According to HSE06 hybrid DFT, Br2S2Th (#12) has a calculated layer band gap of 3.34 eV. At the HSE06 hybrid DFT level, HRbSn (#11) shows a calculated layer band gap of 0.99 eV. According to r²SCAN+U+rVV10, TiICl2 (P-1) has a calculated layer band gap of 1.72 eV, a calculated layer least direct gap within one spin of 1.75 eV and a calculated layer band gap with spin-orbit coupling of 1.71 eV. According to HSE06 hybrid DFT, KO4PTl2 (#31) has a calculated layer band gap of 3.88 eV. According to HSE06 hybrid DFT, LuSeCl (Pmmn) has a calculated layer band gap of 3.19 eV. At the r²SCAN+rVV10 level, Al2Mg2SSe4 (#164) shows a calculated layer band gap of 2.21 eV and a calculated layer least direct gap of 2.22 eV. At the HSE06 hybrid DFT level, PdPt3S8 (#166) shows a calculated layer band gap of 1.99 eV. According to HSE06 hybrid DFT, Cs2B12Br12 (R-3) has a calculated layer band gap of 4.28 eV. According to HSE06 hybrid DFT, AuSbSe (Pca21) has a calculated layer band gap of 1.81 eV. At the r²SCAN+rVV10 level, CrS4Te (#10) shows a calculated layer band gap of 0.00 eV and a calculated layer gap of one spin of 0.86 eV. According to HSE06 hybrid DFT, GeMnO2 (#4) has a calculated layer band gap of 2.94 eV. According to HSE06 hybrid DFT, CeClN (#166) has a calculated layer band gap of 2.20 eV.